Boltzmann equation in r2SCAN predicts that orthorhombic Bi2GeO5 [Cmc2_1] has a Wigner coherence term as a fraction of the total lattice thermal conductivity at 300 K (r2SCAN, Boltzmann transport) of 26.08 %, a κ_ph anisotropy (most conductive over least conductive direction) at T = 300 K in r2SCAN of 1.74, a minimum over directions of the r2SCAN lattice thermal conductivity (LTC) at 300 K of 1.10 W m-1 K-1, a mean phonon Γ/ω (r2SCAN, 300 K) of 4.7 % and an isotropic average of the lattice thermal conductivity tensor at 300 K (Boltzmann transport, r2SCAN meta-GGA) of 1.50 W m-1 K-1.

Boltzmann equation in r2SCAN gives La3ScO6 [R-3] a Wigner coherence term as a fraction of the total lattice thermal conductivity at 300 K (r2SCAN, Boltzmann transport) of 7.84 %, a ratio of maximum to minimum directional lattice thermal conductivity at 300 K from the Boltzmann transport equation with the r2SCAN functional of 1.14, a minimum over directions of the r2SCAN lattice thermal conductivity (LTC) at 300 K of 4.90 W m-1 K-1, a mean ratio of phonon line width to phonon frequency at 300 K (DFT-BTE, r2SCAN) of 2.72 % and an isotropic average of the lattice thermal conductivity tensor at 300 K (Boltzmann transport, r2SCAN meta-GGA) of 5.35 W m-1 K-1.